At the DFT-PBE level, a carbon dopant on a nitrogen site (CN) in Hf2NP (space group R-3m, No. 166) (14.3% C doping) shows a length of lattice vector a of 3.408 Å, a length of lattice vector c of 17.62 Å, an avg. dopant–NN distance (6 neighbors) of 2.299 Å and a ΔV/V (per-atom volumes) of 0.447 %. At the DFT (r2SCAN) level, the In2AlAs2Sb(11-20) surface (space group P3m1, No. 156) (6.5 Å thick layer) shows a surface energy per unit area of 0.54 J/m^2. At the AM05 level, LiPd2Sn (space group Fm-3m, No. 225) shows an electronic DOS in a window of about ±0.4 eV centered on the Fermi energy of 0.422 states/eV per atom. According to LAK, MgCd3SSeTe2 (space group Pmm2, No. 25) has an average electron effective mass of 0.17 m_0. According to DFT-PBEsol, a neutral germanium antisite on the titanium site (Ge_Ti) in TiVGe2Si2 (space group F222, No. 22) (36-atom host supercell) has an electronic DOS in a window of about ±0.4 eV centered on the Fermi energy of 0.426 states/eV per atom. According to DFT (r2SCAN), a neutral hydrogen interstitial defect (H_i) in ordered Ga0.5Al0.5As (space group Cm, No. 8) (32-atom host supercell) has a largest displacement of a host atom of 0.385 Å. At the DFT (LDA) level, a slab model of the (0001) surface of VSi2 (approx. thickness 10 Å, Nb instead of the outermost V) (remark: doubtful) shows a workfunction of 4.02 eV. As measured, In2O3 (Ia-3) has an ionisation energy of 8.15 eV. At the DFT-PBE level, the corundum-type In2O3(0001) surface (space group R-3c, No. 167) (9.8 Å thick layer) shows an IP of 6.38 eV. According to DFT (r2SCAN), the Ru2FeSi(1 1 0) surface (space group Fm-3m, No. 225) (6.3 Å thick layer) has a workfunction of 4.64 eV. At the PET-OMat-S (machine-learned potential) level, ScNbSi2 (space group Pmn21) shows a cell volume per atom of 16.6 Å^3/atom. According to DFT-PBE, the PdNiGeSi(1 1 0) surface (space group Pmm2, No. 25) (9.3 Å thick layer) has a workfunction of 4.51 eV. At the DFT-PBEsol level, the (010) surface of P2Te3 (space group Pnma) (3.8 Å film) shows a computed smallest valence-to-conduction band gap at the same k-point of 1.286 eV. Experiment gives TiO2 (rutile, P42/mnm) a mean surface energy of 2.2 J/m² (surface enthalpy). At the AM05 level, the TiO2(0 0 1) surface (space group Pnma, No. 62) (9.0 Å thick layer) (remark: doubtful: it includes the strain energy of another functional's geometry) shows a surface energy per unit area of 0.86 J/m^2. According to DFT (LDA), In2GaAlS6 (space group Cm) (remark: doubtful: it includes the strain energy of another functional's geometry) has a ΔHf of -0.77 eV atom⁻¹. As measured, LaS (Fm-3m) has a formation enthalpy of -472.4 kJ/mol (cubic, 298 K). According to DFT (LDA), rock-salt LaS (remark: doubtful: it includes the strain energy of another functional's geometry) has a ΔHf of -2.35 eV atom⁻¹. According to hybrid DFT (HSE06), CdZnO2 (space group P3m1) has a computed largest energy gap near the Fermi level of 1.274 eV and a computed energy separation between the highest filled and lowest empty states of 1.274 eV. At the DFT (r2SCAN) level, the (010) surface of CdBiS2Br (space group C2/m) (4.0 Å film) shows an electron affinity χ of 3.85 eV. Experiment gives BiCuSeO (P4/nmm) a band gap of 0.8 eV (ZrSiCuAs type, indirect). At the DFT (r2SCAN) level, BiCuSeO (space group P4/nmm, No. 129) shows a computed Eg of 0.56 eV. According to DFT-PBEsol, the LaIrSi3(1 0 0) surface (space group I4mm, No. 107) (4.3 Å thick layer) has a surface energy per unit area of 1.52 J/m^2. According to DFT-PBE, a neutral gallium vacancy (VGa) (next to 1 Ga, 2 S and 1 Se) in a sheet of ordered GaSe0.5S0.5 (36-atom host supercell) has a computed largest energy gap near the Fermi level of 1.804 eV and a computed energy separation between the highest filled and lowest empty states of 0.082 eV. According to DFT (r2SCAN), the (11-20) surface of Ga2Al3As5 (space group Cm) (8.0 Å film) has an electron affinity χ of 4.06 eV. According to PBE0@PBE, a sheet of Cd4I3Br3Cl2 (remark: doubtful) has an electron affinity χ of 3.09 eV. According to PET-OMat-S (machine-learned potential), the (100) surface of HfTiB2 (space group Pmn21) (7.8 Å film) has a surface energy per unit area of 2.81 J/m^2. At the RPBE level, neutral interstitial lithium (Li_i) in O1-LiTiS2 (relative to the pure elements, supercell of 36 atoms) (remark: doubtful: it includes the strain energy of another functional's geometry) shows a formation energy of 0.42 eV. At the DFT (LDA) level, the FePtNi2(1 1 0) surface (space group Pmmm, No. 47) (4.2 Å thick layer) (remark: doubtful: it includes the strain energy of another functional's geometry) shows a surface energy per unit area of 2.25 J/m^2. According to SevenNet-0 (machine-learned potential), a neutral rhodium vacancy (VRh) in ZnCdRh4O8 (space group F-43m, No. 216) (relative to the pure elements, supercell of 28 atoms) has a formation energy of 1.47 eV. According to r²SCAN+rVV10, an iodine dopant on a chlorine site (ICl) in K2O6BrCl (space group R3m, No. 160) (1 of 4 replaced) has a ΔE_sub of -1.26 eV. According to DFT-PBE, the SnGe2Se2Te(11-20) surface (space group P3m1, No. 156) (6.2 Å thick layer) has an electron affinity χ of 4.21 eV. According to DFT-PBE, an arsenic dopant on a selenium site (AsSe) in rock-salt MgSe (1 of 27 replaced) has a length of lattice vector a of 5.512 Å, an avg. dopant–NN distance (6 neighbors) of 2.741 Å and a ΔV/V (per-atom volumes) of 0.144 %. At the DFT (r2SCAN) level, neutral interstitial oxygen (O_i) in Zn3CdSn2O8 (space group Pm, No. 6) (relative to the pure elements, supercell of 28 atoms) shows a formation energy of 1.51 eV. According to PBE+D4, the Li3Ag(1 1 0) surface (space group Fm-3m, No. 225) (6.8 Å thick layer) (remark: doubtful) has an electronic DOS in a window of about ±0.2 eV centered on the Fermi energy of 0.390 states/eV per atom. At the revTPSS level, the rock-salt PbSe(1 1 0) surface (8.8 Å thick layer) shows an IP of 4.72 eV.